| Compound | Case | Functional | Oxygen-hydrogen distance in the activated complex (bond being broken) [Å] | Transition-state H–F distance for the bond being formed [Å] | Imaginary frequency of the transition state (magnitude, rigid slab) [cm-1] | Bader charge on the adsorbate in the transition state (net) [e] | ZPE correction to the forward barrier [eV] |
|---|---|---|---|---|---|---|---|
| reaction of adsorbed HCOOH with adsorbed F to give adsorbed HCOO and adsorbed HF on Mo(321) pre-covered with 10.8 F atoms per nm² | A = 1.11 nm² | rev-vdW-DF2 | 1.15 | 1.25 | 386 | -1.04 | -0.14 |